Computed values

According to SevenNet-l3i5 (machine-learned potential), GaIn2AlO6 (R3, No. 146) has a lowest ω_opt(Γ) (< 0 if imaginary) of 135.0 cm^-1.
According to MACE-MPA-0 (machine-learned potential), BaPbHf2O6 (Amm2, No. 38) has a lowest ω_opt(Γ) (< 0 if imaginary) of -28.33 cm^-1.